Calculated properties

| Formula | Case | Theory | Remark | Segregation energy E_seg (zero: solute substituting in bulk WSi2, negative: bound) [eV] |
|---|---|---|---|---|
| Al substituting for W at the (112)[1-10] symmetric tilt grain boundary in C11b WSi2 | substituting on the most compressed W site, one solute atom per 0.82 nm² | DFT-r2SCAN | not checked against measurements; the solute relaxes over 1 Å off that site | -0.69 |
| substitutional S on W sites at the WSi2(110)/TiN(111) interface (tetragonal WSi2, Ti-terminated TiN) | solute at the most open of the W sites, 0.71 nm² of interface per solute, matching 4:9 surface unit cells, rotated 0.2°, TiN at 1.2% and 0.4% strain | DFT-r2SCAN | not checked against measurements; an idealized interface, with no sites tried inside the TiN; the solute relaxes over 1 Å off that site | -3.48 |